We ran GGA-PBE on Ta2WMoS8 in Cm and found that its density of states within about 0.4 eV of the Fermi level is 0.401 states/eV per atom.
When a La_{Th} center in ThSbTe in P4/nmm (1 out of 8) is calculated with r²SCAN, the density of states within about 0.4 eV of the Fermi level is 0.383 states/eV per atom.
When a Hf_{Zr} center in D023 zirconium trialuminide in I4/mmm (dopant: Hf, 25%) is calculated with GGA-PBE, the density of states within about 0.4 eV of the Fermi level is 0.292 states/eV per atom.
We ran LAK on a Cl_{O} center in rutile-type ruthenium dioxide (1 out of 16) and found that its density of states within about 0.4 eV of the Fermi level is 0.556 states/eV per atom.
When a neutral Sn_{Ge} center in ordered Sn0.5Ge0.5 in Pmma (32 atoms per supercell) is calculated with GGA-PBEsol, the density of states within about 0.4 eV of the Fermi level is 0.094 states/eV per atom.
We ran LDA on a neutral S_{i} center in TiMoS4 in P-6m2 (24 atoms per supercell) and found that its density of states within about 0.4 eV of the Fermi level is 0.225 states/eV per atom.
We ran GGA-PBE on a S_{B} center (9-fold site) in NbRuB in P-62m (dopant: S, 11.1%) and found that its density of states within about 0.4 eV of the Fermi level is 0.481 states/eV per atom.
We ran LDA (VWN) on an In_{Si} center (next to 4 Ni) in CoNi2Si6 in P-3m1 (dopant: In, 16.7%) and found that its density of states within about 0.4 eV of the Fermi level is 0.294 states/eV per atom.
When an O_{N} center in HfMoN2 in P-6m2 (1 out of 18) is calculated with GGA-PBEsol, the density of states within about 0.4 eV of the Fermi level is 0.316 states/eV per atom.
We ran r²SCAN on a Hf_{Ti} center in Ti3AlC in Pm-3m (1 out of 24) and found that its density of states within about 0.4 eV of the Fermi level is 0.601 states/eV per atom.
We ran PW91 on a neutral Co_{Nb} center in L12 NbCo3 (32 atoms per supercell) (remark: doubtful) and found that its density of states within about 0.4 eV of the Fermi level is 1.213 states/eV per atom and its spin polarisation near the Fermi level is -3.32 %.
We ran rev-vdW-DF2 on a neutral v_{W} center (site 1 of 2) in ordered W0.75Mo0.25Si2 in P2/m (24 atoms per supercell) and found that its density of states within about 0.4 eV of the Fermi level is 0.144 states/eV per atom.
When a neutral v_{Si} center in Si4GeC3 in P-43m (32 atoms per supercell) is calculated with LDA (remark: doubtful), the density of states within about 0.4 eV of the Fermi level is 0.160 states/eV per atom.
When V2TaMoC4 in C2/m is calculated with r2SCAN+D3(BJ)+SOC, the density of states within about 0.4 eV of the Fermi level is 0.461 states/eV per atom.
When an I_{Se} center (site 6 of 7) in ordered TaWSe3.5Te0.5 in P1 (1 out of 14) is calculated with optB88-vdW, the density of states within about 0.4 eV of the Fermi level is 0.379 states/eV per atom.
When MgCu2-type ZrV2 is calculated with optB88-vdW, the density of states within about 0.4 eV of the Fermi level is 1.644 states/eV per atom.
We ran GGA-PBE on Al substituting for Si in TaSi2 in P3212 (1 in 18) and found that its density of states within about 0.4 eV of the Fermi level is 0.291 states/eV per atom.
When Nb2VSi6 in C222 is calculated with GGA-PBEsol, the density of states within about 0.4 eV of the Fermi level is 0.371 states/eV per atom.
When a Sb_{Se} center in ordered Ta0.75Nb0.25S1.75Se0.25 in P3m1 (1 out of 4) is calculated with PBE+D3(BJ) (remark: doubtful), the density of states within about 0.4 eV of the Fermi level is 0.625 states/eV per atom.
When a neutral N_{i} center in NbVC2 in R-3m (28 atoms per supercell) is calculated with GGA-PBEsol, the density of states within about 0.4 eV of the Fermi level is 0.433 states/eV per atom.
We ran GGA-PBEsol on an Ag_{Pd} center in Sr2Pd2In in C2/c (dopant: Ag, 25%) and found that its density of states within about 0.4 eV of the Fermi level is 0.530 states/eV per atom.
When CoWP in Pnma is calculated with vdW-DF, the density of states within about 0.4 eV of the Fermi level is 0.663 states/eV per atom.
When a B_{C} center (site 1 of 2) in Si3CGe2 in Cm (1 out of 6) is calculated with r2SCAN+D3(BJ)-ATM, the density of states within about 0.4 eV of the Fermi level is 0.073 states/eV per atom.
When Ta substituting for Ti (site 1 of 2) in Ti4Si3Ge in P2/m (25% Ta) is calculated with PBE+SOC, the density of states within about 0.4 eV of the Fermi level is 0.584 states/eV per atom.
When a neutral Os interstitial in CsOs2O6 in I41/amd (36-atom cell) is calculated with revTPSS (remark: doubtful: the average over energy may be far from the value at the Fermi level itself, and can even change the other way), the density of states within about 0.4 eV of the Fermi level is 0.500 states/eV per atom.
We ran GGA-PBEsol on a neutral N vacancy (site 1 of 4) in Hf8N5 in P-4m2 (26-atom cell) and found that its density of states within about 0.4 eV of the Fermi level is 0.516 states/eV per atom.
We ran LDA on CsLaSi4 in C222_1 and found that its density of states within about 0.4 eV of the Fermi level is 0.337 states/eV per atom.
We ran r2SCAN+D3(BJ) on a neutral Cu interstitial in ThCu2Si2 in I4/mmm (25-atom cell) and found that its density of states within about 0.4 eV of the Fermi level is 0.285 states/eV per atom.
We ran r2SCAN+rVV10 on a neutral Pt interstitial in PtNiSi2 in Pmc21 (32-atom cell) and found that its density of states within about 0.4 eV of the Fermi level is 0.247 states/eV per atom.
When I substituting for Se (3-fold site) in Nb4VSe8 in P63/mmc (1 in 16) is calculated with r²SCAN, the density of states within about 0.4 eV of the Fermi level is 0.303 states/eV per atom, the spin polarisation near the Fermi level is 22.29 %, the net spin moment of the cell is 3.839 μB and the largest spin moment on one atom is 1.999 μB.
When SbBN2 in P3m1 is calculated with rev-vdW-DF2 (remark: doubtful: the average over energy may be far from the value at the Fermi level itself, and can even change the other way), the density of states within about 0.4 eV of the Fermi level is 0.026 states/eV per atom.
We ran r²SCAN on CuPt-ordered InAs0.5Sb0.5 and found that its density of states within about 0.4 eV of the Fermi level is 0.050 states/eV per atom.